Calculated properties

Pd2CaF11 (space group I4/mcm, tetragonal) | r²SCAN | partial DOS of Ca 3d states at E_F per eV and Ca atom: 0.013 | partial DOS of Pd 4d states at E_F per eV and Pd atom: 1.67 | partial DOS of F 2p states at E_F per eV and F atom: 0.55
YPd2Si (space group Pnma) | r²SCAN | imaginary part of the interband dielectric function at 0.5 eV: 48 | imaginary part of the interband dielectric function at 0.75 eV: 34 | imaginary part of the interband dielectric function at 1 eV: 27 | imaginary part of the interband dielectric function at 1.25 eV: 28 | imaginary part of the interband dielectric function at 1.5 eV: 26 | imaginary part of the interband dielectric function at 2 eV: 22
Os2ThSi2 (space group I4/mmm, tetragonal) | r²SCAN | average Bader charge of Th: 1.93 e | average Bader charge of Os: -1.50 e | average Bader charge of Si: 0.53 e
Au2AgPdBa6 (space group R3, rhombohedral) | r²SCAN | modulus of rigidity: 8.5 GPa | E: 22.1 GPa | Poisson ratio: 0.30 | theoretical density: 5.43 g/cm^3 | bulk modulus B: 18.7 GPa | universal anisotropy index A^U: 0.24